r²SCAN predicts that the S atom occupying an interfacial Si site in the NiSi2(111)/3C-SiC(111) coincidence structure (both slabs Si-terminated) (one solute atom per 1.13 nm², with SiC strained 2.9% and 2.9% to fit a 9:13 surface-cell match at 13.9° rotation) (remark: not checked against measurements; an idealized interface, with no sites tried inside the SiC; the conductor would break within itself first; includes a transfer of charge that parted faces wouldn't have) has a solute energy on the SiC fracture surface minus that on a substitutional site in bulk NiSi2 of -3.06 eV.